Simulation summary

[r²SCAN] orthorhombic Mg11Ir4In9 in Cmmm, orthorhombic: d_NN(Mg–Ir) = 2.68 Å, d_NN(Ir–In) = 2.85 Å, d_NN(Mg–In) = 2.94 Å
[r2SCAN+rVV10] CaCuBi2 in P4/nmm: mean atoms-in-molecules (AIM) charge on Ca = 1.37 e, mean atoms-in-molecules (AIM) charge on Cu = -0.21 e, mean atoms-in-molecules (AIM) charge on Bi = -0.58 e
[r²SCAN] CaIrZnAl in C2/m: compression modulus = 57 GPa
[r2SCAN+SOC] trigonal CsLiPtBr6 in P312, trigonal: spin splitting ΔE_VB = 150 meV, spin splitting of the conduction band = 19 meV
[r²SCAN] tetragonal La2Ir4CuGe3 in P-4m2, tetragonal: V/N = 18.4 Å³/atom
[r²SCAN] tetragonal AgMgSe2 in P4/mmm, tetragonal: silver 4d density of states at the Fermi energy per eV per silver atom = 0.22, selenium 4p density of states at the Fermi energy per eV per selenium atom = 0.45
[r²SCAN] rhombohedral NbPd5 in R32, rhombohedral: ΔE_f = -0.30 eV atom⁻¹
[HSE] orthorhombic K2GeAs2 in Ibam, orthorhombic: computed smallest direct gap = 1.69 eV, bandgap calculated with spin–orbit coupling (SOC) = 1.57 eV
[r2SCAN+rVV10] Ba2GdCl7 in P21/c: Cl 3p-band center vs. VBM (occupied states) = -1.36 eV
[r2SCAN shifted to the HSE06 gap] trigonal PbCeWO6 in P-31c, trigonal: computed absorption edge offset above E_g = 0.52 eV, photon energy hν at the 10 per micron onset of direct absorption = 3.68 eV, absorption coefficient at 589 nm from direct transitions = 0.00 per μm, photovoltaic efficiency limit of a 0.5 μm film from direct optical transitions = 3.1 %
[r²SCAN] orthorhombic Zr2Co in Cmcm, orthorhombic: ε_1 at 633 nm = 0.95, dielectric loss factor ε″ at 633 nm wavelength = 25
[r²SCAN] tetragonal Ag8Sb in I4/mmm, tetragonal: elastic tensor component C11 = 138 GPa, elastic tensor component C12 = 63.9 GPa, elastic tensor component C13 = 85.5 GPa, elastic tensor component C33 = 114 GPa, elastic tensor component C44 = 35.1 GPa, elastic tensor component C66 = 9.2 GPa
[r2SCAN+rVV10] trigonal Sc3SBr4Cl3 in P3m1, trigonal: electron band mass = 2.10 m₀
[r²SCAN] Ba2ZnPaO6 in Fm-3m: magnetic moment = 0.10 μB per atom
[r²SCAN] cubic Ta2VW in Fm-3m, cubic: density of electronic states at ε_F = 0.72 per eV per atom
[r2SCAN+U] monoclinic Sr3LaMn4O10 in Pm, monoclinic: ω_p = 2.19 eV, root-mean-square Fermi velocity = 5.60 ×10⁵ m/s, electrical resistivity times electron MFP = 60.6 ×10⁻¹⁶ Ω m², minimum plasma frequency = 0.09 eV, maximum plasma energy ħω_p = 3.74 eV, figure of merit ρλ along the optimal transport axis = 21.4 ×10⁻¹⁶ Ω m²
[r²SCAN] monoclinic Sc5Zr in Cm, monoclinic: on-site magnetic moment m_Zr = -0.11 μ_B
[HSE] orthorhombic Na2LiAlP2 in Cmce, orthorhombic: computed smallest direct gap = 2.65 eV, bandgap calculated with spin–orbit coupling (SOC) = 2.59 eV
[r²SCAN] orthorhombic HgBeS2 in Pna2_1, orthorhombic: bandgap pressure coefficient α_P = 35.8 meV/GPa, computed change in band gap per unit volumetric strain = -2.71 eV, computed hydrostatic deformation potential of the lowest direct gap (dE/d ln V) = -2.71 eV, bulk modulus B = 75.7 GPa
[r2SCAN+rVV10] triclinic MnIn2SeS3 in P1, triclinic: occupation n_3d per Mn atom = 5.3, Mn 3d-band center vs. VBM (occupied states) = -2.40 eV, occupation n_5s per In atom = 1.0, In 5s-band center vs. VBM (occupied states) = -6.37 eV, occupation n_5p per In atom = 1.6, occupation n_4p per Se atom = 4.6
[r²SCAN] rhombohedral EuNi12B6 in R-3m, rhombohedral: mean Bader atomic volume of europium = 17.5 Å³, mean Bader atomic volume of nickel = 10.5 Å³, mean Bader atomic volume of boron = 7.9 Å³
[r²SCAN] monoclinic Rb3Sr2RuO6 in C2/m, monoclinic: E above hull = 11 meV atom⁻¹, cohesive energy E_c = 4.37 eV atom⁻¹, D_calc = 5.09 g cm⁻³
[r²SCAN] trigonal Li2PuN2 in P-3m1, trigonal: DOS at E_F with SOC = 0.15 per eV per atom
[r²SCAN] trigonal Rb3LiTl2F9 in P-3m1, trigonal: computed band gap E_g = 0.00 eV